We ran PBE+D3(BJ) on a sheet of cadmium dichloride [P-4m2] (number of layers: 3) and found that its electron affinity (EA) is 4.6 eV.
When the (110) surface of zinc-blende AlAs [F-43m] (14.1 Å film) is calculated with DFT (PBE), the electron affinity (EA) is 4.4 eV. When AlAs (zincblende, F-43m) is measured, the electron affinity is 3.5 eV (298 K).
When the (10-10) surface of GaF3 [R-3c] (4.3 Å film) is calculated with HSE06@PBE, the electron affinity (EA) is 5.2 eV.
We ran r²SCAN+D3(BJ) on the CdZn3O4(11-20) surface [P3m1] (5.0 Å thick) and found that its electron affinity (EA) is 4.4 eV.